Calculated properties

Task: estimate the r²SCAN+rVV10 result for the reaction Ir(MeCp)(chd) → Ir(MeCp)* + chd* (Ir(MeCp)(chd) = (1,3-cyclohexadiene)(methylcyclopentadienyl)iridium) on clean Ru(0001) surface (surface cell area 1.01 nm²) (remark: this method missed its lab check on barriers; crowded by its periodic images; the saddle covers only part of the step).
Answer: transition-state energy (relative to the separated reactants) -2.17 eV

Task: estimate the rev-vdW-DF2//r²SCAN+rVV10 result for the reaction Ta(NMe2)5 → Ta(NMe2)4* + NMe2* (Ta(NMe2)5 = pentakis(dimethylamido)tantalum) at a full inhibitor layer of aniline (bound by aniline → C6H6N* + ½ H2; 2.7 per nm²), less one molecule per cell, on clean W(110) surface (surface cell area 1.48 nm²) (remark: not checked against measurements).
Answer: transition-state energy (relative to the separated reactants) 0.98 eV, activation barrier (from the adsorbed state) 1.92 eV and shift of the transition-state energy by the inhibitor (inhibited less uninhibited surface, each at its best site) 3.02 eV

Q: What does ωB97M-V//r²SCAN+rVV10 give for the reaction HfCl4 → HfCl3* + Cl* at a full inhibitor layer of 1,2-ethanedithiol (bound by ethanedithiol + OH* → C2H5S2* + H2O; 3.3 per nm²), less one molecule per cell, on amorphous HfO2 with 6.7 OH per nm² (1.19 nm² cell) (remark: not checked against measurements; one patch of a glass that a learned potential made; the inhibitors move aside, over an unknown barrier; the top may be a constrained point on the way into the layer)?
A: The transition-state energy (relative to the separated reactants) is -0.97 eV and the shift of the transition-state energy by the inhibitor (inhibited less uninhibited surface, each at its best site) is 1.58 eV.

Task: estimate the optB88-vdW//r²SCAN+rVV10 result for the reaction MoCl5 → MoCl4* + Cl* at a full inhibitor layer of (dimethylamino)dimethyl(octyl)silane (bound by SiMe2(nOct)(NMe2) → SiC12H28N* + ½ H2; 2.6 per nm²) on clean Mo(110) surface (surface cell area 1.54 nm²) (remark: not checked against measurements; from a constrained structure, not a true saddle).
Answer: transition-state energy (relative to the separated reactants) -0.71 eV

Q: What does optB88-vdW//r²SCAN+rVV10 give for the reaction O-H* + Ru(EtCp)2 → O-Ru(EtCp)* + EtCpH (Ru(EtCp)2 = bis(ethylcyclopentadienyl)ruthenium) at a full inhibitor layer of phenylphosphonic acid (bound by PhPO3H2 + OH* → PC6H6O3* + H2O; 3.4 per nm²) on amorphous SiO$_2$ film surface with an areal OH density of 4.1/nm² (surface cell area 1.45 nm²) (remark: not checked against measurements; a structure isn't fully relaxed; from a constrained structure, not a true saddle; one patch of a glass that a learned potential made; the slab has a lower form)?
A: The transition-state energy (relative to the separated reactants) is 9.37 eV and the activation barrier (from the adsorbed state) is 10.25 eV.

Task: estimate the r²SCAN+rVV10 result for the reaction Ru(EtCp)(NC4H4) → Ru(EtCp)* + NC4H4* (Ru(EtCp)(NC4H4) = (ethylcyclopentadienyl)(pyrrolyl)ruthenium) at a full inhibitor layer of acetic acid (bound by AcOH → C2H3O2* + ½ H2; 5.6 per nm²) on clean TiN(100) surface (surface cell area 1.78 nm²) (remark: not checked against measurements; a surface atom is drawn up, over an unknown barrier; from a constrained structure, not a true saddle; its electronic state is in doubt; the inhibitors move aside, over an unknown barrier).
Answer: transition-state energy (relative to the separated reactants) 5.34 eV, activation barrier (from the adsorbed state) 5.94 eV and shift of the transition-state energy by the inhibitor (inhibited less uninhibited surface, each at its best site) 5.88 eV

Task: estimate the HSE06-D3(BJ)//r²SCAN+rVV10 result for the reaction [C4H9O3P]* + Ru(tmm)(CO)3 → [C4H9O3P]Ru(tmm)(CO)2* + CO (Ru(tmm)(CO)3 = tricarbonyl(trimethylenemethane)ruthenium) at a full inhibitor layer of butylphosphonic acid (bound by BuPO3H2 → PC4H10O3* + H*; 2.8 per nm²), less one molecule per cell, on OH-terminated wz-CoO(0001), 5.7 bridge-bonded OH per nm², a model for cobalt's native oxide (surface cell area 1.40 nm²) (remark: not checked against measurements; an unconfirmed saddle).
Answer: transition-state energy (relative to the separated reactants) 1.05 eV and activation barrier (from the adsorbed state) 2.04 eV

Task: estimate the r²SCAN+rVV10 result for the reaction Ru(EtCp)2 → C14H17Ru* + H* (by C-H scission; Ru(EtCp)2 = bis(ethylcyclopentadienyl)ruthenium) at a full inhibitor layer of aniline (bound by aniline + OH* → C6H6N* + H2O; 2.7 per nm²) on a-MoO$_3$ surface (4.1 OH nm⁻²) representing the native oxide of molybdenum (surface cell area 1.46 nm²) (remark: not checked against measurements; from a constrained structure, not a true saddle; one patch of a glass that a learned potential made).
Answer: transition-state energy (relative to the separated reactants) 0.31 eV, activation barrier (from the adsorbed state) 1.24 eV and shift of the transition-state energy by the inhibitor (inhibited less uninhibited surface, each at its best site) 0.25 eV

Task: estimate the optB88-vdW//r²SCAN+rVV10 result for the reaction Ru(acac)2(CO)2 → Ru(acac)(CO)2* + acac* (Ru(acac)2(CO)2 = bis(acetylacetonato)dicarbonylruthenium) at a full inhibitor layer of aniline (bound by aniline → C6H6N* + ½ H2; 5.4 per nm²), less one molecule per cell, on clean Cu(111) surface (surface cell area 1.48 nm²) (remark: not checked against measurements; a higher saddle may lie on the way; a surface atom is drawn up, over an unknown barrier; an unconfirmed saddle; the inhibitors move aside, over an unknown barrier).
Answer: transition-state energy (relative to the separated reactants) 1.58 eV, activation barrier (from the adsorbed state) 2.36 eV and shift of the transition-state energy by the inhibitor (inhibited less uninhibited surface, each at its best site) 2.71 eV

Q: What does rev-vdW-DF2//r²SCAN+rVV10 give for the reaction O-H* + InCp → O-In* + CpH (InCp = (cyclopentadienyl)indium) at a full inhibitor layer of aniline (bound by aniline + OH* → C6H6N* + H2O; 4.5 per nm²) on amorphous Al$_2$O$_3$ film surface with an areal OH density of 7.2/nm² (surface cell area 1.11 nm²) (remark: not checked against measurements; one patch of a glass that a learned potential made; the slab has a lower form)?
A: The transition-state energy (relative to the separated reactants) is 1.84 eV, the activation barrier (from the adsorbed state) is 2.14 eV, the shift of the transition-state energy by the inhibitor (inhibited less uninhibited surface, each at its best site) is 1.89 eV, the reaction energy (from the separated reactants to the adsorbed products) is 0.19 eV and the reaction energy (from the separated reactants to the separated products) is 0.44 eV.

Q: What does r²SCAN+rVV10 give for the reaction [C2H3O2]* + Ru(EtCp)2 → EtCp* + [C2H3O2]Ru(EtCp)* (Ru(EtCp)2 = bis(ethylcyclopentadienyl)ruthenium) at a full inhibitor layer of acetic acid (bound by AcOH + OH* → C2H3O2* + H2O; 3.8 per nm²), less one molecule per cell, on model ruthenium native oxide, disordered RuO$_2$ on Ru(0001), OH density 3.8 per nm² (surface cell area 1.57 nm²) (remark: not checked against measurements; from a constrained structure, not a true saddle; one patch of a glass that a learned potential made; the reference layer relaxed to a lower form)?
A: The transition-state energy (relative to the separated reactants) is 1.35 eV and the activation barrier (from the adsorbed state) is 2.34 eV.